{"formula": "SiO2(101) surface (α-cristobalite) bearing 4.9 OH/nm² as single silanols", "case": "reaction O-SiMe3* + ZrCp(NMe2)3 → O-Zr(C5H5)(NMe2)2* + SiMe3(NMe2) (inhibitor's displacement; following O-H* + SiMe3(NMe2) → O-SiMe3* + HNMe2; the grafted Si is bonded to one O of the surface), surface supercell of 1.63 nm²", "xc": "RPBE//r2SCAN+rVV10", "remark": "not checked against measurements; a lower path may exist; includes a rearrangement after desorption", "overall reaction barrier, maximum energy rise from any state to a subsequent state, including product desorption [eV]": 3.29}